{"compound": "freestanding (111)-oriented monoclinic ZrO₂ (P21/c) thin film with a thickness of 3 cation layers", "system": "in-plane lattice relaxed, with areas as cut, bare", "method": "r2SCAN+rVV10", "remark": "the same calculation in HSE06 missed its lab check; the k-mesh can miss a band edge", "ionisation energy from the bulk band edge (mean of both faces) [eV]": 7.24}